First-principles data

crystal  symmetry  system  method  remark  result
LaRuCo2  R3m  Ca substituting for La, 1 in 8  DFT (PBEsol)  -  average DOS within approximately ±0.4 eV of the Fermi level 1.059 states/eV per atom; near-EF spin polarization -28.94 %; net spin magnetic moment per cell 18.81 Bohr magnetons; largest atomic spin magnetic moment 1.191 Bohr magnetons
Ba₂Au₃Sn₄As  No. 115  neutral native Au interstitial (Auᵢ), supercell of 30 atoms  DFT (r2SCAN)  doubtful: a label or description may not fit the structure that was computed  largest displacement of a host atom 2.711 angstrom